## single adatom of Pt at a step of type A (square microfacet) on Ag(111)
DFT-PBEsol results
remark: the same calculation in r2SCAN+rVV10 missed its lab check on barriers; the adatom is metastable, as it's lower once it enters or rearranges the surface
E_d on the upper terrace (hop mechanism): 0.085 eV
barrier to adatom hopping along the ascending step edge, on the lower terrace side: 0.616 eV
descent saddle-point energy for the hop mechanism, relative to the upper-edge adsorption site: 0.990 eV
ESB for a descending hop (descent transition state relative to terrace transition state): 0.790 eV
step-down diffusion barrier via atomic exchange, relative to the upper-edge site: 0.108 eV
step-edge (Ehrlich–Schwoebel) barrier for interlayer exchange, descent saddle minus terrace saddle: -0.092 eV